Calculated properties

orthorhombic vanadium disulfide (space group Cmce, orthorhombic), two-dimensional crystal, 1L by rev-vdW-DF2 => net magnetic moment 0.29 μB per atom